Crystal	System	Theory	Remark	Result
reaction Si2Cl6* → 2 SiCl3* on Co/Si-terminated CoSi(100) precovered with 20.5 Co per nm²	slab cell with a surface area of 1.17 nm²	r2SCAN+rVV10//rev-vdW-DF2	the same calculation in rev-vdW-DF2 missed its lab check on clean surfaces' barriers; the energy of spin polarization is rev-vdW-DF2's; the path may rise further; only an estimate, as no saddle converged; the slab's lower magnetic state isn't used; further bonds break past the saddle; the top lies below the separated reactants or products	Ea,app (from the gas-phase reactant) -1.45 eV
HCHO* → HCO* + H* on Ru(0001) precovered with 11.8 O/nm²	slab cell with a surface area of 1.02 nm²	r2SCAN+rVV10//rev-vdW-DF2	the same calculation in rev-vdW-DF2 missed its lab check on clean surfaces' barriers; the barrier may be too high, as the path starts above the reactants' lowest state; any barrier to entering the layer is left out	Ea,app (from the gas-phase reactant) -0.15 eV
SiH3SiHSiH3–H bond-breaking step Si3H8* → SiH3SiHSiH3* + H* on Si-terminated TaSi2(10-12) with 7.9 CH3O nm⁻² preadsorbed	slab cell with a surface area of 1.53 nm²	rev-vdW-DF2	this method missed its lab check on clean surfaces' barriers; the layer has a lower arrangement that the search missed; the surface itself rearranges; counts from the reactant's rearranged layer; the top may be too high, as its layer is in a higher form than the reactant's; the search may have missed a lower arrangement of the layer; may include a further rebuilding of the surface; getting through the layer probably has a higher barrier; only an estimate, as no saddle converged; further bonds break past the saddle	Ea,app (from the gas-phase reactant) 1.14 eV
the reaction RhCl(CO)2* → RhCl(CO)* + CO* on Rh(211) precovered with 5.6 Cl per nm²	1.07 nm² cell	rev-vdW-DF2	this method missed its lab check on clean surfaces' barriers; the layer rearranges into a higher form than its reference, and a lower one may exist; any barrier to entering the layer is left out	Ea,app (from the gas-phase reactant) -2.76 eV
the reaction IrH(PF3)4* → IrH(PF3)3* + PF3* on Ir(111) precovered with 5.0 O per nm²	1.61 nm² cell	r2SCAN+rVV10//rev-vdW-DF2	the same calculation in rev-vdW-DF2 missed its lab check on clean surfaces' barriers; any barrier to entering the layer is left out; the saddle is mainly another motion than the bond's breaking	Ea,app (from the gas-phase reactant) -0.45 eV
reaction Ru(acac)3* → Ru(acac)2* + acac* on Al-terminated RuAl(100) precovered with 2.5 CH3 per nm²	1.61 nm² cell, acac: acetylacetonate	optB88-vdW//rev-vdW-DF2	the same calculation in rev-vdW-DF2 missed its lab check on clean surfaces' barriers; any barrier to entering the layer is left out; DFT didn't follow the whole path	Ea,app (from the gas-phase reactant) -3.95 eV
surface reaction Si3H8(ad) → SiH3SiHSiH3(ad) + H(ad) on the Si termination of C54-TiSi2(111) in the presence of 5.9 preadsorbed I atoms per nm²	slab cell with a surface area of 1.36 nm²	rev-vdW-DF2	this method missed its lab check on clean surfaces' barriers; the layer has a lower arrangement that the search missed	Ea,app (from the gas-phase reactant) 0.66 eV
the reaction AlH(CH3)2* → Al(CH3)2* + H* on Al/Sc-terminated Al3Sc(111) precovered with 8.6 Br per nm²	1.16 nm² cell	rev-vdW-DF2	this method missed its lab check on clean surfaces' barriers; the saddle has no imaginary mode on a rigid slab; any barrier to entering the layer is left out	Ea,app (from the gas-phase reactant) -0.81 eV
dissociation of adsorbed NbBr5 into adsorbed NbBr4 and Br on the I-covered, Si-terminated NbSi2(10-12) surface (5.2 I nm⁻²)	slab cell with a surface area of 1.53 nm²	rev-vdW-DF2	this method missed its lab check on clean surfaces' barriers; the saddle has no imaginary mode on a rigid slab; the surface itself rearranges; the layer rearranges into a higher form than its reference, and a lower one may exist	Ea,app (from the gas-phase reactant) 0.24 eV
the reaction CH3CH2OH* → CH3CH2O* + H* on Mo(110) precovered with 2.9 (CH3)3CN per nm²	1.75 nm² cell	r2SCAN+rVV10//rev-vdW-DF2	the same calculation in rev-vdW-DF2 missed its lab check on clean surfaces' barriers; any barrier to entering the layer is left out	Ea,app (from the gas-phase reactant) -0.35 eV
SiHCl3* → SiCl3* + H* on I-precovered, Si-terminated tetragonal MoSi2(112) (5.6 I/nm²)	slab cell with a surface area of 1.24 nm²	r2SCAN+rVV10//rev-vdW-DF2	the same calculation in rev-vdW-DF2 missed its lab check on clean surfaces' barriers; the barrier may be too high, as the path starts above the reactants' lowest state; the surface itself rearranges; the layer rearranges into a higher form than its reference, and a lower one may exist; the search may have missed a lower arrangement of the layer	Ea,app (from the gas-phase reactant) 1.88 eV; ΔETS relative to the clean surface (gas-phase reference for both) 1.70 eV
reaction Co(CO)3(NO)* → Co(CO)3* + NO* on Al/Co-terminated CoAl(110) precovered with 4.4 CH3 per nm²	slab cell with a surface area of 0.91 nm²	rev-vdW-DF2	this method missed its lab check on clean surfaces' barriers; the barrier may be too high, as the path starts above the reactants' lowest state; the saddle has no imaginary mode on a rigid slab; the layer rearranges into a higher form than its reference, and a lower one may exist	Ea,app (from the gas-phase reactant) -1.71 eV
reaction SiH2Cl2* → SiHCl2* + H* on Ni-terminated δ-Ni2Si(100) (axes b < a < c) precovered with 5.7 Cl per nm²	slab cell with a surface area of 1.05 nm²	RPBE//rev-vdW-DF2	-	Ea,app (from the gas-phase reactant) 0.27 eV; ΔETS relative to the clean surface (gas-phase reference for both) 1.21 eV
surface reaction SiBr2Cl2* → SiBrCl2* + Br* over ZrSi2(021), Si-terminated, axes c < a < b	-	RPBE//rev-vdW-DF2	DFT didn't follow the whole path	Ea,app (from the gas-phase reactant) 0.86 eV
the reaction Co(acac)3* → Co(CH3C(O)CHC(CH2)O)(acac)2* + H* on Si-terminated CoSi2(111) precovered with 5.4 Cl per nm²	1.49 nm² cell, acac: acetylacetonate	RPBE//rev-vdW-DF2	any barrier to entering the layer is left out	Ea,app (from the gas-phase reactant) 3.09 eV
reaction Cu(hfac)(vtms)* → Cu(vtms)* + hfac* on Al-terminated θ-CuAl2(001) precovered with 13.7 H per nm²	1.83 nm² cell, hfac: hexafluoroacetylacetonate, vtms: vinyltrimethylsilane, SiC5H12	RPBE//rev-vdW-DF2	the surface itself rearranges; the layer rearranges into a higher form than its reference, and a lower one may exist; may include a further rebuilding of the surface; the top lies below the separated reactants or products	Ea,app (from the gas-phase reactant) -0.12 eV
SiHCl3* dissociating into SiHCl2* and Cl* on Ni/Si-terminated NiSi (111) precovered with 1.9 1-dimethylamino-2-propoxide per square nanometre	1.54 nm² cell, dmap: 1-dimethylamino-2-propoxide	r2SCAN+rVV10//rev-vdW-DF2	the same calculation in rev-vdW-DF2 missed its lab check on clean surfaces' barriers; the layer has a lower arrangement that the search missed; any barrier to entering the layer is left out; the saddle is mainly another motion than the bond's breaking	Ea,app (from the gas-phase reactant) 0.06 eV
the reaction Pt(CH2CHCH2)2* → Pt(CH2CHCH2)(CH2CHCH)* + H* on Si-terminated PtSi(011) (axes b < a < c) precovered with 3.8 CH3 per nm²	1.58 nm² cell	rev-vdW-DF2	this method missed its lab check on clean surfaces' barriers; the barrier may be too high, as the path starts above the reactants' lowest state; the layer rearranges into a higher form than its reference, and a lower one may exist; the barrier may be too low, as DFT didn't follow the whole path	Ea,app (from the gas-phase reactant) -0.92 eV; ΔETS relative to the clean surface (gas-phase reference for both) 1.99 eV
dissociation of adsorbed SiH3Cl into adsorbed SiH2Cl and adsorbed H on the Si-terminated (011) surface of IrSi (b < a < c setting) precovered with 10.2 F per nm²	slab cell with a surface area of 1.57 nm²	RPBE//rev-vdW-DF2	the layer has a lower arrangement that the search missed; the saddle has no imaginary mode on a rigid slab; the surface itself rearranges; counts from the reactant's rearranged layer; the top may be too high, as its layer is in a higher form than the reactant's; the search may have missed a lower arrangement of the layer; may include a further rebuilding of the surface; any barrier to entering the layer is left out; DFT didn't follow the whole path	Ea,app (from the gas-phase reactant) 0.69 eV